Calculated properties

delafossite AgInO2 (space group R-3m) ((0001) biaxial strain, ε_∥ = +1%, ε_⊥ = 0) was studied in DFT-PBEsol, where its energy relative to the unstrained cell equals 1.703 meV/atom and its mean in-plane stress, positive in tension equals 2.362 GPa.

tetragonal InAl2N3 (space group I-4m2) (-1.5% (001) biaxial strain) was studied in PET-OMat-S (machine-learned potential), where its energy relative to the unstrained cell equals 3.845 meV/atom and its mean in-plane stress, positive in tension equals -3.398 GPa.

Within PET-MAD-S 1.6 (machine-learned potential), Y2C (space group R-3m) (-3% biaxial strain in the (0001) plane) is found to have an energy relative to the unstrained cell of 22.05 meV/atom and a mean in-plane stress, positive in tension of -5.442 GPa.

rock-salt SrO (space group Fm-3m) (-0.5% biaxial strain in the (111) plane) was studied in PBEsol+D3(BJ), where its energy relative to the unstrained cell equals 0.520 meV/atom and its mean in-plane stress, positive in tension equals -0.945 GPa.

Within PET-MAD-S 1.6 (machine-learned potential), alpha-MgH2 (space group P42/mnm) (+4.5% shear strain between [001] and [100]) is found to have an energy relative to the unstrained cell of 2.549 meV/atom and a shear stress of 1.795 GPa.

Within Stillinger-Weber (force field), zincblende ZnS (under uniaxial strain of -1.5% in the [001] direction) is found to have an energy relative to the unstrained cell of 0.749 meV/atom and a uniaxial stress, positive in tension of -0.808 GPa.

Within SevenNet-0 (machine-learned potential), rutile IrO2 (-2.4% (001) biaxial strain) is found to have an energy relative to the unstrained cell of 9.169 meV/atom and a mean in-plane stress, positive in tension of -5.832 GPa.

cubic InP (space group F-43m) ((111) biaxial strain, ε_∥ = +1.5%, ε_⊥ = 0) was studied in GFN1-xTB (tight binding), where its energy relative to the unstrained cell equals 5.681 meV/atom and its mean in-plane stress, positive in tension equals 2.198 GPa.

Within DFT (LDA), half-Heusler LiZnAs (space group F-43m) ((001) biaxial strain, ε_∥ = -3%, ε_⊥ = 0) is found to have an energy relative to the unstrained cell of 16.01 meV/atom and a mean in-plane stress, positive in tension of -5.521 GPa.

rhombohedral MgZnO2 (space group R-3m) ((0001) biaxial strain, ε_∥ = +4.5%, ε_⊥ = 0) was studied in rigid-ion Morse (force field), where its energy relative to the unstrained cell equals 44.61 meV/atom and its mean in-plane stress, positive in tension equals 15.31 GPa.

Within SCC-DFTB (tight binding), face-centered cubic Ag (+1.5% (001) biaxial strain) (remark: doubtful: the k-mesh, or the interpolation on it, may be too coarse) is found to have an energy relative to the unstrained cell of -1.087 meV/atom and a mean in-plane stress, positive in tension of -0.117 GPa.

Within PET-OMAD-S (machine-learned potential), gray tin (Sn) (+2.25% (110) biaxial strain) is found to have an energy relative to the unstrained cell of 8.029 meV/atom and a mean in-plane stress, positive in tension of 1.568 GPa.